Simulation summary

amorphous InGaZnO4 of low density (5.24 g/cm³), O atom (neighbours Zn at 2.07 Å (which has 4 O), Zn at 2.07 Å (4 O), In at 2.09 Å (4 O), In at 2.21 Å (5 O); 2.73 Å from the defect) at an O vacancy (charge +2; the missing O was bonded to 2 In, 1 Ga and 1 Zn; nearest metals Zn at 1.9 Å, Ga at 2.0 Å, In at 2.3 Å, In at 3.1 Å and In at 3.6 Å), 1 eV broadening, energy scale calibrated to ZnO's measured peak by r2SCAN with half a core hole (remark: not checked against measurements; a learned potential made the glass; includes a lasting rearrangement of the glass) → peak cross-section of the O K-edge absorption (1st of 4 peaks) 1.14 Mb, peak cross-section of the O K-edge absorption (2nd of 4 peaks) 0.80 Mb, peak cross-section of the O K-edge absorption (3rd of 4 peaks) 0.65 Mb, peak cross-section of the O K-edge absorption (4th of 4 peaks) 0.64 Mb
amorphous multicomponent oxide with In, Ga and Zn cations in a mole ratio of 1:2:1, O atom (neighbours Ga at 1.93 Å (which has 4 O), Ga at 1.93 Å (4 O), Zn at 1.99 Å (4 O), Zn at 2.20 Å (4 O); 2.36 Å from the defect) at an O vacancy (charge +2; the missing O was bonded to 1 In, 2 Ga and 1 Zn; nearest metals In at 2.2 Å, Ga at 2.3 Å, Ga at 2.3 Å, Zn at 2.4 Å and Ga at 3.2 Å), 1 eV broadening, energy scale calibrated to ZnO's measured peak by LAK with a full core hole on r2SCAN geometries (remark: not checked against measurements; a learned potential made the glass; includes a lasting rearrangement of the glass) → peak cross-section of the O K-edge absorption (1st of 2 peaks) 1.66 Mb, peak cross-section of the O K-edge absorption (2nd of 2 peaks) 0.37 Mb
amorphous InZnO_x (In/Zn = 5/1), mean spectrum of 56 random O atoms, defect-free, 1 eV broadening, energy scale calibrated to ZnO's measured peak by r2SCAN with a full core hole (remark: not checked against measurements; a learned potential made the glass) → peak cross-section of the O K-edge absorption (1st of 2 peaks) 0.98 Mb, peak cross-section of the O K-edge absorption (2nd of 2 peaks) 0.68 Mb
amorphous multicomponent oxide with In, Ga and Zn cations in a mole ratio of 4:2:3, O atom (neighbours Zn at 1.91 Å (which has 4 O), Zn at 1.94 Å (4 O), In at 2.01 Å (5 O); 3.25 Å from the defect) at an O vacancy (charge +2; the missing O was bonded to 1 In, 1 Ga and 1 Zn; nearest metals Zn at 2.2 Å, In at 2.2 Å, Ga at 2.3 Å, Zn at 3.3 Å and In at 3.4 Å), 1 eV broadening, energy scale calibrated to ZnO's measured peak by r2SCAN with half a core hole (remark: not checked against measurements; a learned potential made the glass) → peak cross-section of the O K-edge absorption (1st of 3 peaks) 0.80 Mb, peak cross-section of the O K-edge absorption (2nd of 3 peaks) 1.04 Mb, peak cross-section of the O K-edge absorption (3rd of 3 peaks) 0.85 Mb
amorphous multicomponent oxide with In, Ga and Zn cations in a mole ratio of 2:3:1, O atom (neighbours Ga at 1.84 Å (which has 4 O), In at 2.20 Å (6 O), In at 2.21 Å (5 O)), defect-free, quenched sample 6, 1 eV broadening, energy scale calibrated to ZnO's measured peak by r2SCAN with a full core hole (remark: not checked against measurements; a learned potential made the glass) → peak cross-section of the O K-edge absorption (1st of 4 peaks) 1.26 Mb, peak cross-section of the O K-edge absorption (2nd of 4 peaks) 0.88 Mb, peak cross-section of the O K-edge absorption (3rd of 4 peaks) 0.52 Mb, peak cross-section of the O K-edge absorption (4th of 4 peaks) 0.38 Mb
amorphous InZnO_x (In/Zn = 1/1), O atom (neighbours Zn at 2.03 Å (which has 4 O), Zn at 2.03 Å (4 O), In at 2.12 Å (5 O), In at 2.21 Å (5 O)), defect-free, quenched sample 7, 1 eV broadening, energy scale calibrated to ZnO's measured peak by r2SCAN with half a core hole (remark: not checked against measurements; a learned potential made the glass) → peak cross-section of the O K-edge absorption (1st of 3 peaks) 0.93 Mb, peak cross-section of the O K-edge absorption (2nd of 3 peaks) 1.00 Mb, peak cross-section of the O K-edge absorption (3rd of 3 peaks) 0.48 Mb
amorphous Ga2O3, O atom (of a hydroxyl; neighbours Ga at 1.96 Å (which has 5 O), Ga at 2.05 Å (6 O), Ga at 2.14 Å (5 O); H at 0.992 Å; 0.99 Å from the defect) at interstitial H (charge +1; as a hydroxyl; nearest metals Ga at 2.4 Å, Ga at 2.4 Å, Ga at 2.5 Å, Ga at 2.5 Å and Ga at 2.6 Å), 1 eV broadening, energy scale calibrated to ZnO's measured peak by r2SCAN with half a core hole (remark: not checked against measurements; a learned potential made the glass) → peak cross-section of the O K-edge absorption (1st of 3 peaks) 0.81 Mb, peak cross-section of the O K-edge absorption (2nd of 3 peaks) 1.60 Mb, peak cross-section of the O K-edge absorption (3rd of 3 peaks) 0.77 Mb
amorphous GaZnO_x (Ga/Zn = 1/5), O atom (neighbours Ga at 1.77 Å (which has 3 O), Zn at 1.96 Å (4 O), Zn at 2.02 Å (4 O); 1.86 Å from the defect) at an O vacancy (charge +2; the missing O was bonded to 1 Ga and 2 Zn; nearest metals Zn at 2.0 Å, Ga at 2.0 Å, Zn at 2.5 Å, Zn at 3.2 Å and Ga at 3.2 Å), 1 eV broadening, energy scale calibrated to ZnO's measured peak by r2SCAN with a full core hole (remark: not checked against measurements; a learned potential made the glass) → peak cross-section of the O K-edge absorption (1st of 5 peaks) 0.80 Mb, peak cross-section of the O K-edge absorption (2nd of 5 peaks) 0.76 Mb, peak cross-section of the O K-edge absorption (3rd of 5 peaks) 0.92 Mb, peak cross-section of the O K-edge absorption (4th of 5 peaks) 0.45 Mb, peak cross-section of the O K-edge absorption (5th of 5 peaks) 0.56 Mb